Computed values

Within r²SCAN, Cu hopping between interstitial positions in alpha-beryllia (path: the lowest for long-range travel within one plane, charge 0) (remark: a rival form or path lies close; the supercell may bias an open shell's anisotropy; not checked against measurements) is found to have a migration barrier at a hydrostatic volumetric strain of -1.5% of 0.733 eV, a migration barrier at a hydrostatic volumetric strain of +1.5% of 0.688 eV, an activation energy for migration under -2% biaxial strain in the (001) plane of 0.643 eV, an activation energy for migration under +2% biaxial strain in the (001) plane of 0.773 eV, a migration energy at -1% strain under uniaxial stress along [100], most favorable orientation of 0.702 eV and a migration energy at +1% strain under uniaxial stress along [100], most favorable orientation of 0.729 eV. Zn migration by the vacancy mechanism in zinc-blende GaP in F-43m (path: the lowest for long-range travel, on Ga's site, paired with a vacancy of Ga, charge -4) was studied in r²SCAN (remark: the pair may not be bound; a rival form or path lies close; not checked against measurements), where its migration barrier at a hydrostatic volumetric strain of -1.5% equals 2.036 eV, its migration barrier at a hydrostatic volumetric strain of +1.5% equals 2.027 eV, its minimum hopping barrier among orientations at ε_biaxial = -2% in the (001) plane equals 1.852 eV, its minimum hopping barrier among orientations at ε_biaxial = +2% in the (001) plane equals 1.893 eV, its migration energy at -1% strain under uniaxial stress along [110], most favorable orientation equals 1.973 eV and its migration energy at +1% strain under uniaxial stress along [110], most favorable orientation equals 2.003 eV.